Calculations on Fe2OF4 (I-42m) with a study of an altermagnet's splitting in HSE06 (with r²SCAN+U's k-mesh correction) yield a mean altermagnetic splitting in HSE06 of 0.054 eV. Calculations on NiRuO2(OH)2 (Fdd2, No. 43) with a study of an altermagnet's splitting in HSE06 (with r²SCAN+U's k-mesh correction) (remark: from a coarse k-mesh) yield a mean altermagnetic splitting in HSE06 of 0.054 eV. Calculations on BaNi2(AsO4)2 (R-3, No. 148) with a test of r²SCAN+U's magnetic order (no splitting calculated) yield a mean altermagnetic splitting in HSE06 of 0.000 eV. Calculations on CrF2 (P21/c, No. 14) with a test of r²SCAN+U's magnetic order (no splitting calculated) yield a mean altermagnetic splitting in HSE06 of 0.000 eV. With a test of r²SCAN+U's magnetic order (no splitting calculated), we obtain for BaNiO2 (I-42d, No. 122) a mean altermagnetic splitting in HSE06 of 0.000 eV. Calculations on BaPr2NiO5 (Immm, No. 71) with a test of r²SCAN+U's magnetic order (no splitting calculated) yield a mean altermagnetic splitting in HSE06 of 0.000 eV. Calculations on schafarzikite-type NiSb2O4 with a study of an altermagnet's splitting in HSE06 (with r²SCAN+U's k-mesh correction) (remark: from a coarse k-mesh) yield a mean altermagnetic splitting in HSE06 of 0.030 eV. Calculations on tavorite-type Fe(SO4)(OH) (C2/c, No. 15) with a test of r²SCAN+U's magnetic order (no splitting calculated) yield a mean altermagnetic splitting in HSE06 of 0.000 eV. Calculations on MnFe3F12 (C2/c, No. 15) with a study of an altermagnet's splitting in HSE06 (with r²SCAN+U's k-mesh correction) (remark: from a coarse k-mesh) yield a mean altermagnetic splitting in HSE06 of 0.008 eV. With a test of r²SCAN+rVV10's magnetic order (no splitting calculated), we obtain for KMnP (P4/nmm, No. 129) a mean altermagnetic splitting in HSE06 of 0.000 eV. Calculations on NiMnSe2 (Pmma) with a study of an altermagnet's splitting in HSE06 (with r²SCAN's k-mesh correction) (remark: from a coarse k-mesh) yield a mean altermagnetic splitting in HSE06 of 0.170 eV. With a study of an altermagnet's splitting in HSE06 (with r²SCAN+U's k-mesh correction), we obtain for TlFeO2 (Ima2) (remark: from a coarse k-mesh) a mean altermagnetic splitting in HSE06 of 0.031 eV. Calculations on K3MoF6 (Fm-3m, No. 225) with a test of r²SCAN's magnetic order (no splitting calculated) yield a mean altermagnetic splitting in HSE06 of 0.000 eV. With a study of an altermagnet's splitting in HSE06 (with r²SCAN's k-mesh correction), we obtain for CuNiO(SO4) (C2/c, No. 15) (remark: from a coarse k-mesh) a mean altermagnetic splitting in HSE06 of 0.117 eV. Calculations on Fe3SbAs2O12 (P21/c, No. 14) with a test of r²SCAN+U's magnetic order (no splitting calculated) yield a mean altermagnetic splitting in HSE06 of 0.000 eV. With a test of r²SCAN+U+rVV10's magnetic order (no splitting calculated), we obtain for K2NiCl5 (P4/mmm, No. 123) a mean altermagnetic splitting in HSE06 of 0.000 eV. With a test of r²SCAN's magnetic order (no splitting calculated), we obtain for ScCrO2(OH)2 (Cc, No. 9) a mean altermagnetic splitting in HSE06 of 0.000 eV. With a test of r²SCAN's magnetic order (no splitting calculated), we obtain for BaSrCeFeO6 (I-4m2, No. 119) a mean altermagnetic splitting in HSE06 of 0.000 eV. Calculations on PdCr2O4 (I41/amd) with a test of r²SCAN+U's magnetic order (no splitting calculated) yield a mean altermagnetic splitting in HSE06 of 0.000 eV. With a study of an altermagnet's splitting in HSE06 (with r²SCAN+U's k-mesh correction), we obtain for Ca2Fe2O5 (Pmc21, No. 26) (remark: from a coarse k-mesh) a mean altermagnetic splitting in HSE06 of 0.016 eV. Calculations on CrSbS3 (Pnma, No. 62) with a test of r²SCAN's magnetic order (no splitting calculated) yield a mean altermagnetic splitting in HSE06 of 0.000 eV. With a study of an altermagnet's splitting in HSE06 (with r²SCAN+U's k-mesh correction), we obtain for NaFeF4 (I41md, No. 109) a mean altermagnetic splitting in HSE06 of 0.057 eV. With a test of r²SCAN's magnetic order (no splitting calculated), we obtain for AlRuO4 (C2/m) a mean altermagnetic splitting in HSE06 of 0.000 eV. With a test of r²SCAN's magnetic order (no splitting calculated), we obtain for Cu2(PO4)F (C2/c, No. 15) a mean altermagnetic splitting in HSE06 of 0.000 eV. With a test of r²SCAN's magnetic order (no splitting calculated), we obtain for SrGeOsO5 (C2/c, No. 15) a mean altermagnetic splitting in HSE06 of 0.000 eV. With a study of an altermagnet's splitting in HSE06 (with r²SCAN+rVV10's k-mesh correction), we obtain for FeSc2CrN4 (Fmmm) (remark: from a coarse k-mesh) a mean altermagnetic splitting in HSE06 of 0.046 eV. With a study of an altermagnet's splitting in HSE06 (with r²SCAN+U's k-mesh correction), we obtain for CoFe2O2F4 (P42/mnm) a mean altermagnetic splitting in HSE06 of 0.103 eV. With a study of an altermagnet's splitting in HSE06 (with r²SCAN+U's k-mesh correction), we obtain for Ni2TiO4 (Cmmm, No. 65) (remark: from a coarse k-mesh) a mean altermagnetic splitting in HSE06 of 0.068 eV. Calculations on Ni2(PO4)F (I41/amd, No. 141) with a study of an altermagnet's splitting in HSE06 (with r²SCAN+U's k-mesh correction) yield a mean altermagnetic splitting in HSE06 of 0.081 eV. Calculations on NiTaO4 (P21/c, No. 14) with a test of r²SCAN+U's magnetic order (no splitting calculated) yield a mean altermagnetic splitting in HSE06 of 0.000 eV. With a study of an altermagnet's splitting in HSE06 (with r²SCAN's k-mesh correction), we obtain for Rb2Cu3AlF12 (C2, No. 5) (remark: from a coarse k-mesh) a mean altermagnetic splitting in HSE06 of 0.102 eV. Calculations on Mn3O2F4 (P42/mnm) with a test of r²SCAN+U's magnetic order (no splitting calculated) yield a mean altermagnetic splitting in HSE06 of 0.000 eV.